Computed values

Within r2SCAN, ZrFeP (#62) is found to have a density of states within about 0.4 eV of the Fermi level of 0.651 states/eV per atom, a shear modulus (Hill average) of 129.3 GPa, a Young's modulus (Hill average) of 321.9 GPa, a Poisson's ratio (Hill average) of 0.245, a longitudinal speed of sound in a polycrystal of 7.326 km/s and a transverse speed of sound in a polycrystal of 4.256 km/s.
Within r2SCAN, Cu substituting for Ni (4-fold site) in Sr2RhNi3Sb4 (C222) (1 in 9) is found to have a density of states within about 0.4 eV of the Fermi level of 0.559 states/eV per atom.
The Hf<sub>Ta</sub> defect (site 1 of 2) in Ta<sub>4</sub>Mo<sub>3</sub> (#166) (on 1 of 16 sublattice sites) was studied in OFR2, where its density of states within about 0.4 eV of the Fermi level equals 0.844 states/eV per atom.
The Mo<sub>Zr</sub> defect in ZrPdAg (#129) (on 1 of 8 sublattice sites) was studied in r²SCAN+SOC, where its density of states within about 0.4 eV of the Fermi level equals 0.467 states/eV per atom.
Within SCAN+rVV10, the Ta<sub>Cu</sub> defect in Cu<sub>3</sub>Sn (#194) (on 1 of 18 sublattice sites) (remark: doubtful: the cell isn't fully relaxed) is found to have a density of states within about 0.4 eV of the Fermi level of 0.309 states/eV per atom.
Within PBEsol, the neutral Zn<sub>Sr</sub> defect in SrY<sub>3</sub>Zn<sub>4</sub> (#123) (calculated in a cell of 32 atoms) is found to have a density of states within about 0.4 eV of the Fermi level of 0.804 states/eV per atom.
TaWRu<sub>6</sub> (#123) was studied in HSE12, where its density of states within about 0.4 eV of the Fermi level equals 0.742 states/eV per atom.
The Au<sub>Pt</sub> defect in PtNiGe<sub>2</sub> (#11) (Au doping level: 12.5%) was studied in HSE06, where its density of states within about 0.4 eV of the Fermi level equals 0.271 states/eV per atom.
The Sn<sub>Al</sub> defect in Fe<sub>7</sub>Al<sub>4</sub>Ge<sub>6</sub> (#229) (on 1 of 8 sublattice sites) was studied in r2SCAN (remark: doubtful), where its density of states within about 0.4 eV of the Fermi level equals 0.399 states/eV per atom, its spin polarisation near the Fermi level equals -54.50 %, its net spin moment of the cell equals 17.93 μB and its largest spin moment on one atom equals 1.947 μB.
Within TM, the Ni<sub>Al</sub> defect (site 1 of 3) in orthorhombic MnAl<sub>6</sub> (on 1 of 24 sublattice sites) is found to have a density of states within about 0.4 eV of the Fermi level of 0.479 states/eV per atom.
Within r²SCAN+SOC, Pb substituting for Sn in Au4In2SnSb (I4/mmm) (1 in 4) is found to have a density of states within about 0.4 eV of the Fermi level of 0.394 states/eV per atom.
Within PBEsol, Cu substituting for Ni in Ru3IrNiAl5 (P4mm) (1 in 4) is found to have a density of states within about 0.4 eV of the Fermi level of 0.476 states/eV per atom.
Ti4Ta4W3 (C2/m) was studied in r²SCAN+SOC, where its density of states within about 0.4 eV of the Fermi level equals 1.038 states/eV per atom.
Within r²SCAN+SOC, a neutral Pt-on-Ru antisite (site 2 of 4) in Ti2Ru4PtAl3 (R3m) (30-atom cell) is found to have a density of states within about 0.4 eV of the Fermi level of 0.212 states/eV per atom.
Within HSE06, the As<sub>Ge</sub> defect in β-MoGe<sub>2</sub> (on 1 of 18 sublattice sites) is found to have a density of states within about 0.4 eV of the Fermi level of 0.156 states/eV per atom.
Ti<sub>12</sub>AgZn<sub>3</sub> (#123) was studied in HSE06, where its density of states within about 0.4 eV of the Fermi level equals 0.889 states/eV per atom.